DFT results

[RPBE//rev-vdW-DF2] the reaction Cu(acac)2* → Cu(acac)* + acac* on Al-terminated θ-CuAl2(001) precovered with 1.6 CH3CH(CH2)CH3 per nm², 1.83 nm² cell, acac: acetylacetonate (remark: a bond is so stretched that an adsorbate may be little more than its pieces; the layer rearranges into a lower form than its reference; a pose with a barely broken bond is lower; an adsorbed state may be short-lived; it may split as it lands; the surface itself rearranges; counts from the reactant's rearranged layer; no saddle, as the path falls straight to the products): barrier along the proposed path, relative to the adsorbed reactant = 0.16 eV
[rev-vdW-DF2] reaction Rh(MeCp)(chd)* → Rh(chd)* + (MeCp)* on Rh(211), chd: 1,3-cyclohexadiene (remark: this method missed its lab check; no saddle, as the path falls straight to the products): barrier along the proposed path, relative to the adsorbed reactant = 0.12 eV, highest energy on the proposed pathway, relative to the vapour-phase reactant = -3.03 eV
[rev-vdW-DF2] Al(CH3)2Cl2* → Al(CH3)Cl2* + CH3* step on the Al-terminated (110) facet of γ-TiAl (remark: this method missed its lab check; no saddle was found on the path): barrier along the proposed path, relative to the adsorbed reactant = 0.48 eV
[optB88-vdW//rev-vdW-DF2] loss of one H atom from adsorbed SiH2 to the Ir(111) surface, leaving SiH* and H* (remark: the same calculation in rev-vdW-DF2 missed its lab check; no saddle was found on the path): barrier along the proposed path, relative to the adsorbed reactant = 0.00 eV
[RPBE//rev-vdW-DF2] loss of one Cl atom from adsorbed MoO2Cl2 to the Mo(321) surface, leaving MoO2Cl* and Cl* (remark: it probably has a faster way to split; no saddle, as the path falls straight to the products): barrier along the proposed path, relative to the adsorbed reactant = 0.25 eV, highest energy on the proposed pathway, relative to the vapour-phase reactant = -3.90 eV
[r2SCAN+rVV10//rev-vdW-DF2] reaction Ni(CO)* → Ni* + CO* on Si-terminated NiSi2(111) (remark: the same calculation in rev-vdW-DF2 missed its lab check; no saddle was found on the path): barrier along the proposed path, relative to the adsorbed reactant = 1.49 eV
[rev-vdW-DF2] the reaction Ru(CH3C(O)CHC(CH2)O)(acac)(CO)2* → Ru(acac)(CO)2* + CH3C(O)CHC(CH2)O* on Ru(0001) precovered with 15.7 Si per nm², 1.59 nm² cell, acac: acetylacetonate (remark: this method missed its lab check on clean surfaces' barriers; an adsorbed state may be short-lived; the search may have missed a lower arrangement of the layer; the barrier may be far too high, as the top wasn't joined to the reactant; no saddle, as the path falls straight to the products; further bonds break past the saddle): barrier along the proposed path, relative to the adsorbed reactant = 0.49 eV
[optB88-vdW//rev-vdW-DF2] the reaction MoF5* → MoF4* + F* on Si-terminated tetragonal MoSi2(112) precovered with 7.3 H per nm², 1.24 nm² cell (remark: the same calculation in rev-vdW-DF2 missed its lab check on clean surfaces' barriers; the surface itself rearranges; the layer rearranges into a higher form than its reference, and a lower one may exist; no saddle, as the path falls straight to the products; further bonds break past the saddle): barrier along the proposed path, relative to the adsorbed reactant = 0.11 eV
[optB88-vdW//rev-vdW-DF2] Cp ligand loss from Al(CH3CH(CH2)CH3)2(Cp)* to give Al(CH3CH(CH2)CH3)2* and adsorbed Cp on the Al/Ni-terminated (110) surface of NiAl (remark: the same calculation in rev-vdW-DF2 missed its lab check; no saddle, as the path falls straight to the products): barrier along the proposed path, relative to the adsorbed reactant = 0.04 eV, highest energy on the proposed pathway, relative to the vapour-phase reactant = -1.17 eV
[optB88-vdW//rev-vdW-DF2] dissociation of MoN(CO)3* into MoN(CO)2* and CO* on Mo/N-terminated β-Mo2N(001) (remark: the same calculation in rev-vdW-DF2 missed its lab check; no saddle, and the path may rise further): barrier along the proposed path, relative to the adsorbed reactant = 0.47 eV
[rev-vdW-DF2] AlCl2F* → AlCl2* + F* on Al/Co-terminated CoAl(110) (remark: this method missed its lab check; no saddle was found on the path; the top lies below the separated reactants or products): barrier along the proposed path, relative to the adsorbed reactant = 0.60 eV, highest energy on the proposed pathway, relative to the vapour-phase reactant = -1.44 eV
[optB88-vdW//rev-vdW-DF2] Al(CH3CH(CH2)CH3)(CH3)* decomposition to Al(CH3CH(CH2)CH3)* and CH3* on aluminum-terminated Al3Ta(110) (remark: the same calculation in rev-vdW-DF2 missed its lab check; no saddle, as the path falls straight to the products; the top lies below the separated reactants or products): barrier along the proposed path, relative to the adsorbed reactant = 0.13 eV
[optB88-vdW//rev-vdW-DF2] reaction Ta(N(CH3)2)4(NH)* → Ta(N(CH3)2)4* + NH* on N-terminated ε-TaN(10-11) (remark: the same calculation in rev-vdW-DF2 missed its lab check; no saddle was found on the path): barrier along the proposed path, relative to the adsorbed reactant = 0.44 eV
[rev-vdW-DF2] Al(CH3)2Cl2* → Al(CH3)2Cl* + Cl* on Al/Rh-terminated RhAl(110) (remark: this method missed its lab check; no saddle was found on the path): barrier along the proposed path, relative to the adsorbed reactant = 0.11 eV
[optB88-vdW//rev-vdW-DF2] the reaction AlH(CH3)2Br* → AlH(CH3)2* + Br* on Al/Sc-terminated Al3Sc(111) (remark: the same calculation in rev-vdW-DF2 missed its lab check; no saddle, as the path falls straight to the products): barrier along the proposed path, relative to the adsorbed reactant = 0.05 eV
[rev-vdW-DF2] the reaction SiHF2* → SiF2* + H* on Co/Si-terminated CoSi(100) (remark: this method missed its lab check; a stray imaginary mode, so a lower structure may lie near; no saddle was found on the path; the top lies below the separated reactants or products): barrier along the proposed path, relative to the adsorbed reactant = 0.18 eV
[r2SCAN+rVV10//rev-vdW-DF2] elementary step SiH2N(CH3)2* → N(CH3)2* + SiH2* over the Si termination of C49-TiSi2(021) indexed with a < c < b (remark: the same calculation in rev-vdW-DF2 missed its lab check; no saddle was found on the path): barrier along the proposed path, relative to the adsorbed reactant = 0.30 eV
[RPBE//rev-vdW-DF2] SiH3(a) → SiH2(a) + H(a) on the Si-terminated (112) face of the tetragonal polymorph of WSi2 (remark: no saddle, as the path falls straight to the products): barrier along the proposed path, relative to the adsorbed reactant = 0.48 eV
[rev-vdW-DF2] reaction SiI4* → SiI3* + I* on Si-terminated ZrSi2(021) (axes c < a < b) (remark: this method missed its lab check; the barrier may be far too high, as the path may not begin at the reactant's lowest pose; it probably has a faster way to split; no saddle, as the path falls straight to the products): barrier along the proposed path, relative to the adsorbed reactant = 0.65 eV, highest energy on the proposed pathway, relative to the vapour-phase reactant = -1.02 eV
[RPBE//rev-vdW-DF2] reaction W(CH3C(CH2)(CH3)N)((CH3)3CN)(N(CH3)2)2* → W((CH3)3CN)(N(CH3)2)2* + CH3C(CH2)(CH3)N* on W(110) (remark: no saddle, as the path falls straight to the products): barrier along the proposed path, relative to the adsorbed reactant = 0.25 eV
[RPBE//rev-vdW-DF2] the reaction Co(tmeda)Cl* → Co(tmeda)* + Cl* on Si-terminated CoSi2(111), tmeda: tetramethylethylenediamine (remark: no saddle was found on the path): barrier along the proposed path, relative to the adsorbed reactant = 0.16 eV
[RPBE//rev-vdW-DF2] the reaction Al(CH3CH(CH2)CH3)(CH3)* → Al(CH3CH(CH2)CH3)* + CH3* on Al-terminated Al3Ti(110) (remark: no saddle, as the path falls straight to the products): barrier along the proposed path, relative to the adsorbed reactant = 0.17 eV
[r2SCAN+rVV10//rev-vdW-DF2] reaction Si2H6* → SiH3SiH2* + H* on Ni/Si-terminated NiSi(111) precovered with 1.9 acac per nm², 1.54 nm² cell, acac: acetylacetonate (remark: the same calculation in rev-vdW-DF2 missed its lab check on clean surfaces' barriers; getting through the layer probably has a higher barrier; no saddle, as the path falls straight to the products): barrier along the proposed path, relative to the adsorbed reactant = 0.02 eV, proposed-path E_max relative to infinitely separated product adsorbates = 1.26 eV, highest energy on the proposed pathway, relative to the vapour-phase reactant = -0.43 eV
[optB88-vdW//rev-vdW-DF2] scission of surface-bound Ti(NH3)I4 into surface-bound TiI4 and NH3 on the N/Ti termination of TiN(100) (remark: the same calculation in rev-vdW-DF2 missed its lab check; no saddle, and the path may rise further; the top lies below the separated reactants or products): barrier along the proposed path, relative to the adsorbed reactant = 0.63 eV